Computed values

Calculations on As substituting for S (next to 2 Hg and 4 Mg) in Mg3HgS4 (space group Cmmm) (1 in 16) with r²SCAN+D4 (remark: doubtful: it includes the strain energy of another functional's geometry) yield a substitution energy of 2.69 eV.
With DFT (LDA), we obtain for Sb at the Bi position in NiPtBi2O8 (space group P2/m) (1 in 4) (remark: doubtful: it includes the strain energy of another functional's geometry) a substitution energy of -1.57 eV.
With DFT (LDA), we obtain for S at the As position (site 1 of 2) in In3PAsSb (space group Pm) (1 in 4) (remark: doubtful: it includes the strain energy of another functional's geometry) a substitution energy of -0.29 eV.
With SevenNet-0 (machine-learned potential), we obtain for Ga substituting for In in Y4Ru3In (space group P4/mmm) (1 in 4) a substitution energy of -0.49 eV.
With DFT (r2SCAN), we obtain for Se substituting for Ru in RuAl2 (space group Fddd) (1 in 8) a substitution energy of 5.25 eV.
Calculations on O substituting for F (site 5 of 6) in AuAs2F12 (space group P-1) (1 in 24) with OFR2 (remark: doubtful: it includes the strain energy of another functional's geometry) yield a substitution energy of 1.49 eV.
Calculations on Sb substituting for Nb (site 1 of 3) in Ta5Nb3C2N2 (space group P3m1) (1 in 12) with hybrid DFT (HSE06) (remark: doubtful: it includes the strain energy of another functional's geometry) yield a substitution energy of 4.69 eV.
With PET-OMAD-S+D3(BJ) (machine-learned potential), we obtain for Cl at the Te position in tetradymite-type Sb2SeTe2 (1 in 14) a substitution energy of -0.55 eV.